Calculated properties

Task: estimate the rev-vdW-DF2 result for the band of the Si-O stretch of OH bonded to Si (mixed with the motion of the slab's own bonds; the lower in wavenumber of 2 such; one mode per cell) at the reacting site before the step O-H* + O-Hf(C5H5)(NMe2)2* → (O)2Hf(C5H5)(NMe2)* + HNMe2 (earlier: HfCp(NMe2)3 binds at O-H and loses NMe2 as HNMe2) on amorphous SiO2 with 4.1 OH/nm² (cell area 1.5 nm²) (remark: one small patch, and a learned potential made the glass).
Answer: ⟨d⟩ of the stretching bonds 1.646 angstrom

Q: What does r²SCAN+rVV10 give for the band of the Sn-H stretch of SnH bonded to three Si (one mode per cell) at the reacting site before the step Cl* + H* → HCl(g) (at neighbouring atoms of two dimers in one row (Si-Cl and Sn-H)) on otherwise pristine 2×1-reconstructed silicon (001) surface (cell area 2.4 nm²)?
A: The ⟨d⟩ of the stretching bonds is 1.718 angstrom and the longitudinal Cartesian force constant between the bonded atoms is 12.3 eV/Å².

Q: What does GGA-PBEsol give for the band of the antisymmetric N-C stretch of CH3 bonded to N (mixed with the rock of CH3 bonded to N; skeletal bend at Si bonded to two C, N and O; one mode per cell) at the reacting site after the step O-H* + SiMe2(NMe2)2 → O-SiMe2(NMe2)* + HNMe2 on hydroxylated monoclinic HfO2(-111) slab carrying 2.3 bridging and 2.3 terminal OH groups per square nanometer (cell area 1.3 nm²) (remark: the product may have lower forms)?
A: The ⟨d⟩ of the stretching bonds is 1.480 angstrom.

Task: estimate the GGA-PBEsol result for the band of the O-C stretch of CH3 bonded to O (one mode per cell) at the reacting site after the step N-H* + Hf(MeCp)2Me(OMe) → N-Hf(MeCp)2(OMe)* + CH4 on β-Si3N4(0001) with 6.0 NH2/nm² and 6.0 NH/nm² (cell area 1.5 nm²) (remark: the product may have lower forms).
Answer: ⟨d⟩ of the stretching bonds 1.392 angstrom

Q: What does rev-vdW-DF2 give for the band of the Ge-H stretch of GeH bonded to three Ge (3 modes per cell) at the reacting site after the step H2S(g) → SH* + H* (at two bonded surface atoms (bare Ge and bare Ge)) on Ge(110) covered with hydrogen except at the reacting site (cell area 1.4 nm²) (remark: the product may have lower forms)?
A: The ⟨d⟩ of the stretching bonds is 1.556 angstrom.

Task: estimate the rev-vdW-DF2 result for the band of the Al-N stretch of NH2 bonded to Al (mixed with the motion of the slab's own bonds; one mode per cell) on (10-10) face of AlN whose topmost Al atoms each carry one NH2 and whose topmost N atoms each carry one H (cell area 0.9 nm²).
Answer: ⟨d⟩ of the stretching bonds 1.844 angstrom

Q: What does r²SCAN+rVV10 give for the band of the symmetric Si-C stretch of CH3 bonded to Si (mixed with the skeletal bend at Si bonded to two C, N and O; one mode per cell) at the reacting site after the step O-H* + SiMe2(NMe2)2 → O-SiMe2(NMe2)* + HNMe2 on OH-terminated α-Al2O3(0001) with 15.3 bridging OH nm⁻² (cell area 1.4 nm²) (remark: the product may have lower forms)?
A: The ⟨d⟩ of the stretching bonds is 1.873 angstrom, the longitudinal Cartesian force constant between the bonded atoms is 14.2 eV/Å² and the portion of the band attributable to the stated motion is 46 %.

Task: estimate the GGA-PBEsol result for the band of the antisymmetric Si-O stretch of O bonded to two Si (one mode per cell) at the reacting site after the step O-H* + SiMe3(NMe2) → O-SiMe3* + HNMe2 on OH/4H-SiC(0001) (1 ML, Si on-top sites) (cell area 1.0 nm²) (remark: an idealized termination; the product may have lower forms).
Answer: ⟨d⟩ of the stretching bonds 1.661 angstrom